MoTeSe (space group R3m, #160) by r2SCAN+rVV10 → hole effective mass in the ab plane 0.98 m0, hole effective mass along the c axis 1.6 m0